Calculated properties

orthorhombic Fe₅CoPd₃Pt intermetallic [Pmm2] | EAM (force field) | volume per atom: 12.9 Å³/atom